Calculated properties

r2SCAN shifted to the HSE06 gap gives cubic HfFeRuSi (F-43m) a long-wavelength refractive index of 4.36, a high-frequency dielectric constant of 19.0, an optical constant n at 589 nm of 5.69, a direct absorption onset at α = 1 μm⁻¹ of 1.59 eV, a calculated absorption onset relative to the band gap of 0.04 eV and a direct absorption onset at α = 10 μm⁻¹ of 2.08 eV.

r2SCAN+rVV10 shifted to the HSE06 gap gives triclinic C12H12CdCl2N4 (P-1) a long-wavelength refractive index of 1.80, a high-frequency dielectric constant of 3.24, an optical constant n at 589 nm of 1.84, a Δn(λ → ∞) of 0.326, a birefringence (λ = 589 nm) of 0.367 and a Vd of 26.

r2SCAN shifted to the HSE06 gap predicts that FePS (P21/c) has a long-wavelength refractive index of 4.04, a high-frequency dielectric constant of 16.3, an optical constant n at 589 nm of 4.72, a Δn(λ → ∞) of 0.150, a birefringence (λ = 589 nm) of 1.020 and a direct absorption onset at α = 1 μm⁻¹ of 1.59 eV.

r2SCAN shifted to the HSE06 gap gives monoclinic Cs2Ti5O11 (C2/m) a long-wavelength refractive index of 1.97, a high-frequency dielectric constant of 3.87, an optical constant n at 589 nm of 2.02, a Δn(λ → ∞) of 0.114, a birefringence (λ = 589 nm) of 0.126 and a Vd of 27.

r2SCAN+U shifted to the HSE06 gap predicts that YCu4Co3O12 (Im-3) has a long-wavelength refractive index of 3.38, a high-frequency dielectric constant of 11.4, an optical constant n at 589 nm of 4.82, a direct absorption onset at α = 1 μm⁻¹ of 2.20 eV, a calculated absorption onset relative to the band gap of 0.20 eV and a direct absorption onset at α = 10 μm⁻¹ of 2.23 eV.

r2SCAN+rVV10 shifted to the HSE06 gap gives trigonal ScInGeBr6 (P312) a long-wavelength refractive index of 2.18, a high-frequency dielectric constant of 4.75, an optical constant n at 589 nm of 2.32, a Δn(λ → ∞) of 0.044, a birefringence (λ = 589 nm) of 0.064 and a Vd of 9.9.

r2SCAN+rVV10 shifted to the HSE06 gap gives trigonal BaAlPbH (P3m1) a long-wavelength refractive index of 3.85, a high-frequency dielectric constant of 14.8, an optical constant n at 589 nm of 4.99, a Δn(λ → ∞) of 0.799, a birefringence (λ = 589 nm) of 1.136 and a direct absorption onset at α = 1 μm⁻¹ of 0.88 eV.

r2SCAN shifted to the HSE06 gap with spin–orbit coupling predicts that rhombohedral Rb2ICl (R-3m) has a long-wavelength refractive index of 1.64, a high-frequency dielectric constant of 2.70, an optical constant n at 589 nm of 1.67, a Δn(λ → ∞) of 0.008, a birefringence (λ = 589 nm) of 0.009 and a Vd of 32.

r2SCAN shifted to the HSE06 gap with spin–orbit coupling gives orthorhombic Na2CaMgBi2 (Pmc21) a long-wavelength refractive index of 4.05, a high-frequency dielectric constant of 16.4, an optical constant n at 589 nm of 4.06, a Δn(λ → ∞) of 0.926, a birefringence (λ = 589 nm) of 0.265 and a direct absorption onset at α = 1 μm⁻¹ of 0.43 eV.

r2SCAN+U shifted to the HSE06 gap predicts that Ca4MnFe3O10 (P21/c) has a long-wavelength refractive index of 2.03, a high-frequency dielectric constant of 4.12, an optical constant n at 589 nm of 2.11, a Δn(λ → ∞) of 0.041, a birefringence (λ = 589 nm) of 0.048 and a Vd of 17.

r2SCAN shifted to the HSE06 gap gives monoclinic Na4CeO4 (C2/m) a long-wavelength refractive index of 1.77, a high-frequency dielectric constant of 3.15, an optical constant n at 589 nm of 1.83, a Δn(λ → ∞) of 0.139, a birefringence (λ = 589 nm) of 0.161 and a Vd of 19.

r2SCAN+U shifted to the HSE06 gap gives orthorhombic GaVO3 (Cmcm) a long-wavelength refractive index of 2.07, a high-frequency dielectric constant of 4.29, an optical constant n at 589 nm of 2.12, a Δn(λ → ∞) of 0.071, a birefringence (λ = 589 nm) of 0.079 and a Vd of 31.

r2SCAN shifted to the HSE06 gap gives monoclinic Ca2CdTeO6 (P21/c) a long-wavelength refractive index of 1.91, a high-frequency dielectric constant of 3.64, an optical constant n at 589 nm of 1.94, a Δn(λ → ∞) of 0.015, a birefringence (λ = 589 nm) of 0.015 and a Vd of 35.

r2SCAN shifted to the HSE06 gap with spin–orbit coupling predicts that tetragonal CaBiSe2F (P4/nmm) has a long-wavelength refractive index of 4.61, a high-frequency dielectric constant of 21.2, a Δn(λ → ∞) of 2.424, a birefringence (λ = 589 nm) of 0.754, a direct absorption onset at α = 1 μm⁻¹ of 0.46 eV and a calculated absorption onset relative to the band gap of 0.01 eV.

r2SCAN shifted to the HSE06 gap predicts that Ca2AsH (P4/nmm) has a long-wavelength refractive index of 2.72, a high-frequency dielectric constant of 7.39, an optical constant n at 589 nm of 3.14, a Δn(λ → ∞) of 0.000, a birefringence (λ = 589 nm) of 0.117 and a direct absorption onset at α = 1 μm⁻¹ of 2.27 eV.

r2SCAN+rVV10 shifted to the HSE06 gap predicts that rhombohedral NaDySe2 (R-3m) has a long-wavelength refractive index of 2.36, a high-frequency dielectric constant of 5.56, an optical constant n at 589 nm of 2.51, a Δn(λ → ∞) of 0.130, a birefringence (λ = 589 nm) of 0.175 and a Vd of 12.

r2SCAN+rVV10 shifted to the HSE06 gap gives C4H4MnN8O2 (P21/c) a long-wavelength refractive index of 2.15, a high-frequency dielectric constant of 4.61, an optical constant n at 589 nm of 2.89, a Δn(λ → ∞) of 0.766, a birefringence (λ = 589 nm) of 2.146 and a direct absorption onset at α = 1 μm⁻¹ of 2.13 eV.

r2SCAN+rVV10 shifted to the HSE06 gap gives tetragonal Ba2HgTe2F2 (P-4m2) a long-wavelength refractive index of 2.46, a high-frequency dielectric constant of 6.07, an optical constant n at 589 nm of 2.79, a Δn(λ → ∞) of 0.100, a birefringence (λ = 589 nm) of 0.223 and a direct absorption onset at α = 1 μm⁻¹ of 1.98 eV.

r2SCAN+U shifted to the HSE06 gap predicts that orthorhombic Co2O3 (Pbcn) has a long-wavelength refractive index of 2.71, a high-frequency dielectric constant of 7.34, an optical constant n at 589 nm of 2.88, a Δn(λ → ∞) of 0.063, a birefringence (λ = 589 nm) of 0.076 and a Vd of 13.

r2SCAN+rVV10 shifted to the HSE06 gap gives monoclinic CaZn(TeO3)2 (C2/c) a long-wavelength refractive index of 1.87, a high-frequency dielectric constant of 3.49, an optical constant n at 589 nm of 1.91, a Δn(λ → ∞) of 0.071, a birefringence (λ = 589 nm) of 0.078 and a Vd of 28.

r2SCAN+rVV10 shifted to the HSE06 gap predicts that triclinic C14H16NiO2P2Se4 (P-1) has a long-wavelength refractive index of 1.92, a high-frequency dielectric constant of 3.70, an optical constant n at 589 nm of 1.98, a Δn(λ → ∞) of 0.167, a birefringence (λ = 589 nm) of 0.184 and a Vd of 21.

r2SCAN+U+rVV10 shifted to the HSE06 gap gives orthorhombic FeI3Cl4 (Imm2) a long-wavelength refractive index of 2.10, a high-frequency dielectric constant of 4.42, an optical constant n at 589 nm of 2.36, a Δn(λ → ∞) of 0.516, a birefringence (λ = 589 nm) of 0.752 and a direct absorption onset at α = 1 μm⁻¹ of 2.44 eV.

r2SCAN+rVV10 shifted to the HSE06 gap predicts that tetragonal Cs2PdSe8 (I41/acd) has a long-wavelength refractive index of 2.50, a high-frequency dielectric constant of 6.25, an optical constant n at 589 nm of 2.89, a Δn(λ → ∞) of 0.228, a birefringence (λ = 589 nm) of 0.335 and a direct absorption onset at α = 1 μm⁻¹ of 2.35 eV.

r2SCAN shifted to the HSE06 gap gives hexagonal Li3P a long-wavelength refractive index of 2.49, a high-frequency dielectric constant of 6.19, an optical constant n at 589 nm of 2.73, a Δn(λ → ∞) of 0.053, a birefringence (λ = 589 nm) of 0.103 and a direct absorption onset at α = 1 μm⁻¹ of 2.82 eV.